## Ba2Bi intermetallic (space group I4/mmm, #139)
r2SCAN results
remark: without dispersion, so weakly bound layers or chains may lie too far apart
cell parameter a: 5.324 Å
lattice constant c: 19.261 Å

## an extra Mo atom in amorphous HfAl2O5, Fermi level at mid-gap
DD-PBE0 on r²SCAN geometries results
remark: not checked against measurements; a learned potential made the glass; a higher charge may be more stable
most stable charge state: 3 e